bare Ru(0001) surface, reaction Hf(NMe2)4 → C8H23HfN4* + H* (by C-H scission; Hf(NMe2)4 = tetrakis(dimethylamido)hafnium) at a full inhibitor layer of thiophene (bound by thiophene → C4H4S*; 2.5 per nm²), less one molecule per cell,, 1.57 nm² surface unit cell; r2SCAN+rVV10; Bader charge of the reacting Ru atom at the transition state: 0.08 e; Bader charge of the reacting C atom at the transition state: 0.17 e; Bader charge of the reacting H atom at the transition state: -0.05 e